C24H20Br2N2O4 [P-1]
functional: r2SCAN+rVV10
convex hull distance ΔE_hull: 338 meV per atom
E_coh per atom: 4.99 eV atom⁻¹
ρ: 1.79 g cm⁻³

PtRu6V5 [Immm]
functional: r²SCAN
occupation n_3d per V atom: 3.8
DOS-weighted average of E − EF over occupied V 3d states: -2.67 eV
occupation n_4d per Ru atom: 7.3
DOS-weighted average of E − EF over occupied Ru 4d states: -3.21 eV
occupation n_5d per Pt atom: 8.8
DOS-weighted average of E − EF over occupied Pt 5d states: -4.31 eV

Bi2Rb2S3F2 [C2/m]
functional: r2SCAN+rVV10
cell volume per atom: 24.7 A^3/atom

Ir4Eu3Ge4 [I-43m]
functional: r²SCAN
⟨q_Bader⟩(Eu): 1.37 e
⟨q_Bader⟩(Ir): -1.07 e
⟨q_Bader⟩(Ge): 0.05 e